Simulation summary

[rev-vdW-DF2] Al(CH3)2ClI* dissociation to Al(CH3)2Cl* + I* on the (110) face of Al-terminated D0₂₃ (ZrAl3-type) ZrAl3 (remark: the saddle is mainly another motion than the bond's breaking): dTS(Al-I), breaking bond = 3.54 Å, magnitude of the imaginary frequency at the transition state in the rigid-slab approximation = 31 cm-1, net adsorbate charge at the transition state from Bader analysis = -0.91 e, ZPVE correction to the forward barrier height = -0.01 eV